First-principles data

MgHfAu<sub>4</sub> (space group C2/m, No. 12) by r2SCAN meta-GGA -> elastic constant (C44) 78.0 GPa, elastic constant (C55) 50.2 GPa, elastic constant (C66) 62.2 GPa, elastic constant (C15) 4.9 GPa, elastic constant (C25) -4.9 GPa, elastic constant (C35) 24.4 GPa